First-principles data

Mo(110) (clean surface), reaction MoO2Cl2 → MoO2Cl* + Cl* at a full inhibitor layer of hexafluoroacetylacetone (enol) (bound by Hhfac → C5HO2F6* + ½ H2; 2.6 per nm²), less one molecule per cell,, cell footprint 1.54 nm² by r2SCAN+rVV10 -> min of the two reacting Mo-Cl distances at the TS 2.59 angstrom, TS Mo···Cl distance, longer reacting contact 2.79 angstrom, saddle-point distance dTS between the reacting Mo atoms 2.66 angstrom